First-principles data

With r2SCAN meta-GGA, we obtain for MgInAlO4 (space group P4122) a distance to the convex hull of 51 meV per atom, a cohesion energy of 5.39 eV atom⁻¹ and a ρ of 4.95 g/cc. With r2SCAN meta-GGA, we obtain for Hf3Pd4Ge2Si2 (space group Immm) an E_f of -0.79 eV atom⁻¹. With r2SCAN meta-GGA, we obtain for NbNi4Zn5 (space group P4/mmm) (remark: metallic, and in good metals electrons carry most of the heat) a K/G of 3.41, a longitudinal sound velocity of 5.15 km s⁻¹, a shear-wave speed c_s of 2.36 km s⁻¹, an average speed of sound of 2.66 km s⁻¹, a Debye characteristic temperature of 342 K and a minimum lattice contribution to the thermal conductivity of 1.0 W/m·K. Calculations on MgCu5Ga2 (space group P4/mmm) with r2SCAN meta-GGA yield a spectral position of the reflectivity minimum of 600 nm and a R_min at the reflectivity dip of 33 %. Calculations on Zr2TiNbN (space group P4/mmm) with r2SCAN meta-GGA yield a R(450 nm) of 49 %, a R(550 nm) of 55 %, a R(633 nm) of 56 % and a R(650 nm) of 57 %. With r2SCAN meta-GGA, we obtain for Ce3ZnAlS7 (space group P63) a bulk modulus B of 57 GPa. With r2SCAN meta-GGA, we obtain for IrSi3P2 (space group P1) an elastic stiffness constant C24 of -40.6 GPa, an elastic stiffness constant C25 of -25.4 GPa, an elastic stiffness constant C26 of 18.4 GPa, an elastic stiffness constant C34 of 10.9 GPa, an elastic stiffness constant C35 of 11.7 GPa and an elastic stiffness constant C36 of -9.9 GPa. With r2SCAN+U, we obtain for CsNa2MnO4 (space group I-42m) a computed smallest direct band-gap energy E_g,dir of 2.29 eV. Calculations on ScHf2B6 (space group P6/mmm) with r2SCAN meta-GGA yield an interband contribution to ε_2 at 3 eV of 15 and an interband contribution to ε_2 at 5 eV of 7.0. Calculations on ScWN3 (space group R3c) with r2SCAN meta-GGA yield a computed hydrostatic deformation potential of the lowest direct gap (dE/d ln V) of 0.71 eV and a bulk modulus of elasticity of 194 GPa. Calculations on Ca7Sb3N2 (space group Cmmm) with r2SCAN meta-GGA yield a d_NN(Ca–N) of 2.38 Å and a d_NN(Ca–Sb) of 3.28 Å. With r2SCAN+rVV10, we obtain for C16H13NO3S (space group P-1) a d_NN(C–H) of 1.08 Å, a d_NN(C–N) of 1.32 Å, a closest C–C contact distance of 1.37 Å, a d_NN(C–O) of 1.39 Å and a d_NN(O–S) of 1.43 Å. With r2SCAN+U, we obtain for KCuF3 (space group P4/mbm) a computed smallest direct band-gap energy E_g,dir of 2.77 eV. With r2SCAN+rVV10, we obtain for Tl3Tb2YS6 (space group C2/m) an E_f of -1.74 eV atom⁻¹. With r2SCAN meta-GGA, we obtain for Ho-123 (Ba2HoCu3O7) an electron occupation of the 5p subshell per barium atom of 5.9, a Ba 5p-band center vs. E_F (occupied states) of -10.90 eV, an electron occupation of the 5d subshell per holmium atom of 1.2, a Ho 5d-band center vs. E_F (occupied states) of -3.76 eV, an electron occupation of the 3d subshell per copper atom of 9.2 and a Cu 3d-band center vs. E_F (occupied states) of -2.81 eV. With r2SCAN+U, we obtain for NaLiMoCl6 (space group P-31c) a ⟨V_Bader⟩(Na) of 9.5 Å³, a ⟨V_Bader⟩(Li) of 3.6 Å³, a ⟨V_Bader⟩(Mo) of 12.4 Å³ and a ⟨V_Bader⟩(Cl) of 31.1 Å³. In experiments on Ba4GeAs4 (P-43n), the density is 5.04 g/cm³ (single crystal, measured density). With r2SCAN+rVV10, we obtain for Ba4GeAs4 (space group P-43n) a distance to the convex hull of 0.0 meV per atom, a cohesion energy of 4.01 eV atom⁻¹ and a ρ of 5.09 g/cc. With r2SCAN meta-GGA, we obtain for YPtZn (space group Cmcm) a spectral position of the reflectivity minimum of 420 nm and a R_min at the reflectivity dip of 34 %. Calculations on Hf3Co2Ru (space group P4/mmm) with r2SCAN meta-GGA yield a Co atomic magnetic moment μ(Co) of 1.45 μ_B. Calculations on Sc2TiNbGe2 (space group P-4m2) with r2SCAN meta-GGA yield a J_s of 0.053 T and a degree of spin polarisation at the Fermi energy of 33 %. With r2SCAN meta-GGA, we obtain for Ti2IrPdGa2 (space group P-6m2) a magnitude of m_s(Ti) with SOC of 0.35 μ_B. Calculations on NiGaCrO4 (space group P4122) with r2SCAN+U yield an electron occupation of the 3d subshell per chromium atom of 4.1, a centre of gravity of the occupied Cr 3d states with respect to the top of the valence band of -2.13 eV, an electron occupation of the 2p subshell per oxygen atom of 5.1 and a centre of gravity of the occupied O 2p states with respect to the top of the valence band of -3.53 eV. With r2SCAN meta-GGA, we obtain for Zr6Ru5Ir (space group Immm) a ⟨V_Bader⟩(Zr) of 12.9 Å³, a ⟨V_Bader⟩(Ru) of 21.4 Å³ and a ⟨V_Bader⟩(Ir) of 23.9 Å³. As measured, CdO (Fm-3m) has a Debye temperature of 450 K. With r2SCAN meta-GGA, we obtain for CdO (space group P42/mnm) a K/G of 7.54, a longitudinal sound velocity of 4.12 km s⁻¹, a shear-wave speed c_s of 1.38 km s⁻¹, an average speed of sound of 1.58 km s⁻¹, a Debye characteristic temperature of 182 K and a minimum lattice contribution to the thermal conductivity of 0.58 W/m·K. With r2SCAN meta-GGA, we obtain for NH4MnAs3S6 (space group R3) an average spin moment m_s per Mn site including the moments it induces of 5 μ_B. Calculations on Er3Pd7P4 (space group C2/m) with r2SCAN meta-GGA yield a L* (CIELAB colour) of 71, a CIELAB red-green coordinate a* of 1, a b* of -1 and a metric chroma C*_ab of 2. With r2SCAN+U+rVV10, we obtain for NaMnInCl6 (space group P42nm) an E_f of -1.60 eV atom⁻¹. Calculations on Mg3TiPd4 (space group P4/mmm) with r2SCAN meta-GGA yield a Ti 3d partial density of states at the Fermi level per eV per Ti atom of 1.67 and a Pd 4d partial density of states at the Fermi level per eV per Pd atom of 0.26. Calculations on Mg3MnCo2 (space group Fd-3m) with r2SCAN meta-GGA yield a mean Bader effective charge Q_B of Mg of 1.39 e, a mean Bader effective charge Q_B of Mn of -0.28 e and a mean Bader effective charge Q_B of Co of -1.95 e. Calculations on CuSi64 (space group R-3m) with r2SCAN meta-GGA yield a mean Bader effective charge Q_B of Cu of -0.05 e and a mean Bader effective charge Q_B of Si of 0.00 e. Experiment gives NaCaBeSi2O6F (P212121) a refractive index of 1.595 (leucophanite, at 589 nm, single listed value) and a size of the birefringence of 0.025 (leucophanite, at 589 nm). With r2SCAN shifted to the HSE06 gap, we obtain for NaCaBeSi2O6F (space group P212121) a refractive index in the long-wavelength limit of 1.58, a high-frequency dielectric constant of 2.49, an index of refraction at 589 nm of 1.59, a Δn (long-wavelength limit) of 0.006, a birefringence at 589 nm of 0.006 and a constringence of 81. With r2SCAN meta-GGA, we obtain for CaNiIn4 (space group Pmma) an interband contribution to ε_2 at 3 eV of 15 and an interband contribution to ε_2 at 5 eV of 4.4.